{"compound": "huntite-type erbium aluminium borate", "method": "r²SCAN", "K/G": 2.22, "longitudinal sound velocity [km s⁻¹]": 8.60, "v_t [km s⁻¹]": 4.56, "Debye-averaged speed of sound [km s⁻¹]": 5.10, "Debye temperature T_D [K]": 732, "minimum lattice contribution to the thermal conductivity [W/m·K]": 2.3}
{"compound": "AlC2Ta2Zr", "space_group": "P63/mmc", "method": "r²SCAN", "occupied C 2p band centre relative to E_F [eV]": -4.21}
{"compound": "Ba2I6V", "space_group": "P21/c", "method": "r2SCAN+U+rVV10", "V local moment [Bohr magnetons]": 2.68}
{"compound": "CuRb3Se2", "space_group": "R-3c", "method": "HSE", "theoretical minimum direct band gap [eV]": 2.85, "theoretical E_g^SOC [eV]": 2.77}
{"compound": "ScH2Cl3", "space_group": "P63/mmc", "method": "r2SCAN+rVV10", "electron effective mass [mₑ]": 1.40}
{"compound": "Cs3Li2CeBr8", "space_group": "P-3m1", "method": "r2SCAN+U", "occupation n_5p per Cs atom": 6.0, "DOS-weighted average of E − E_VBM over occupied Cs 5p states [eV]": -7.60, "occupation n_5d per Ce atom": 1.7, "occupation n_4f per Ce atom": 1.2, "DOS-weighted average of E − E_VBM over occupied Ce 4f states [eV]": -0.16, "occupation n_4p per Br atom": 5.6}
{"compound": "Sr2Pd4In3", "space_group": "Cmce", "method": "r²SCAN", "Bader partial charge averaged over Sr sites [e]": 1.35, "Bader partial charge averaged over Pd sites [e]": -0.84, "Bader partial charge averaged over In sites [e]": 0.22}
{"compound": "InMg4Pd", "space_group": "I4/mcm", "method": "r²SCAN", "optical reflectivity R at 450 nm [%]": 71, "optical reflectivity R at 550 nm [%]": 80, "optical reflectivity R at 633 nm [%]": 82, "optical reflectivity R at 650 nm [%]": 83}
{"compound": "Al8MgPd6", "space_group": "R-3", "method": "r²SCAN", "real part of the dielectric function at 633 nm": -2.6, "imaginary dielectric function ε_2(633 nm)": 13}
{"compound": "O12Pu3Rb4Y", "space_group": "I4/mmm", "method": "r²SCAN", "m_h* (ab plane) [mₑ]": 9.6, "hole mass parallel to the c-axis [mₑ]": 1.6}
{"compound": "Ga2Y2Zn15", "space_group": "R-3m", "method": "r²SCAN", "average Bader volume of Y [Å3]": 16.3, "average Bader volume of Zn [Å3]": 15.3, "average Bader volume of Ga [Å3]": 17.6}
{"compound": "SrO2 (strontium dioxide)", "space_group": "I4/mmm", "method": "r²SCAN", "electronic band gap at the r2SCAN level without SOC [eV]": 3.48}
{"compound": "Au2BaBiSn", "space_group": "P21/m", "method": "r2SCAN+rVV10", "mass per unit volume [g/cm3]": 10.5}
{"compound": "AsNiSn", "space_group": "Pmn21", "method": "r²SCAN", "abs. cross section per particle volume (small sphere in water, 400–700 nm) [μm²/μm³]": 10, "abs. cross section per particle volume (small sphere in water, 700–1350 nm) [μm²/μm³]": 3.7}
{"compound": "CoIr2", "space_group": "I4/mmm", "method": "r²SCAN", "density of states at the Fermi energy including spin-orbit interaction [per eV per atom]": 0.96, "atomization energy per atom with SOC [eV per atom]": 5.76}
{"compound": "Gd2Cu2Cd", "space_group": "P4/mbm", "method": "r²SCAN", "11 component of the elastic stiffness tensor in Voigt notation [GPa]": 98.1, "12 component of the elastic stiffness tensor in Voigt notation [GPa]": 55.7, "13 component of the elastic stiffness tensor in Voigt notation [GPa]": 60.7, "33 component of the elastic stiffness tensor in Voigt notation [GPa]": 84.2, "44 component of the elastic stiffness tensor in Voigt notation [GPa]": 39.6, "66 component of the elastic stiffness tensor in Voigt notation [GPa]": 32.8}